First-principles data

[r²SCAN] Sc2Hf3N4 (P-3m1): density of states within about 0.2 eV of the Fermi energy = 0.303 states/eV per atom
[r²SCAN] (0001) Ti4Co3 surface (P63/m), 4.2 Å thin film: density of states within about 0.2 eV of the Fermi energy = 0.984 states/eV per atom
[GGA-PBEsol] (11-20) Mg3TiRh4 surface (R-3m), 6.5 Å thin film: density of states within about 0.2 eV of the Fermi energy = 0.558 states/eV per atom
[r²SCAN] (010) PtPdSi2 surface (Pmc21), 12.0 Å thin film: density of states within about 0.2 eV of the Fermi energy = 0.464 states/eV per atom
[HISS] NbCoP (P-62m): density of states within about 0.2 eV of the Fermi energy = 0.440 states/eV per atom
[r²SCAN] (100) Ba2Y2Bi2S surface (I4/mmm), 12.9 Å thin film: density of states within about 0.2 eV of the Fermi energy = 0.865 states/eV per atom
[LDA] TiWSi4 (C2/m), (100) surface, 13.6 Å film: density of states within about 0.2 eV of the Fermi energy = 0.539 states/eV per atom
[r²SCAN] (101) ScHfAg4 surface (P4/mmm), 13.0 Å thin film: density of states within about 0.2 eV of the Fermi energy = 0.751 states/eV per atom
[r²SCAN] YAg2Al (Fm-3m): density of states within about 0.2 eV of the Fermi energy = 0.336 states/eV per atom, avg. Fermi velocity v_F = 7.149 10⁵ m/s
[LDA] (100) Sc2Se surface (Pnma), 10.8 Å thin film: density of states within about 0.2 eV of the Fermi energy = 1.095 states/eV per atom
[LDA] (100) Ca4Sb2N surface (I4/mmm), 9.5 Å thin film: density of states within about 0.2 eV of the Fermi energy = 0.963 states/eV per atom
[LDA (VWN)] NbSiSe (P4/nmm): density of states within about 0.2 eV of the Fermi energy = 0.446 states/eV per atom
[LDA] (110) BaY2Ag3 surface (P4/mmm), 5.2 Å thin film (remark: doubtful): density of states within about 0.2 eV of the Fermi energy = 0.962 states/eV per atom
[BEEF-vdW] (110) TiRuFeAl surface (F-43m), 8.4 Å thin film: density of states within about 0.2 eV of the Fermi energy = 0.874 states/eV per atom, electron spin polarization in an energy window around E_F = -38.40 %, maximum atom-resolved spin moment = 1.953 Bohr magnetons
[GGA-PBEsol] WMoGe4 (Cmmm): density of states within about 0.2 eV of the Fermi energy = 0.264 states/eV per atom
[r2SCAN+rVV10] TiCu2Al4 (R3m), (11-20) surface, 7.0 Å film: density of states within about 0.2 eV of the Fermi energy = 0.517 states/eV per atom
[WC] NbWGe4 (C2/m): density of states within about 0.2 eV of the Fermi energy = 0.293 states/eV per atom
[r²SCAN] (001) Mn2Fe2Co3 surface (I4/mmm), 9.9 Å thin film: density of states within about 0.2 eV of the Fermi energy = 0.607 states/eV per atom, electron spin polarization in an energy window around E_F = -54.68 %, maximum atom-resolved spin moment = 3.923 Bohr magnetons
[GGA-PBEsol] MnFePdNi (P3m1), (11-20) surface, 3.8 Å film: density of states within about 0.2 eV of the Fermi energy = 1.101 states/eV per atom, electron spin polarization in an energy window around E_F = -15.63 %, maximum atom-resolved spin moment = 3.761 Bohr magnetons
[SG4] (10-10) PdNiSn surface (P-62m), 6.1 Å thin film: density of states within about 0.2 eV of the Fermi energy = 0.446 states/eV per atom
[GGA-PBEsol] ScAlGe, film, in (100) orientation,, thickness t ≈ 8 Å (ordered-cell indices): density of states within about 0.2 eV of the Fermi energy = 0.521 states/eV per atom
[GGA-PBEsol] (001) Mg3Pd3Ga2 surface (Cmcm), 13.1 Å thin film: density of states within about 0.2 eV of the Fermi energy = 0.354 states/eV per atom
[r2SCAN+SOC] (001) La3IrPt surface (C2/m), 9.4 Å thin film: density of states within about 0.2 eV of the Fermi energy = 0.734 states/eV per atom
[r²SCAN] EuRu2As2, film, in (101) orientation,, with a thickness of about 8 Å: density of states within about 0.2 eV of the Fermi energy = 1.024 states/eV per atom, electron spin polarization in an energy window around E_F = 41.05 %, maximum atom-resolved spin moment = 6.483 Bohr magnetons